Be4FeSi [F-43m] | DFT-r2SCAN | calculated direct band gap: 0.963 eV
CaMnO3 [Cmcm] | DFT-r2SCAN | electron band mass: 1.46 m_0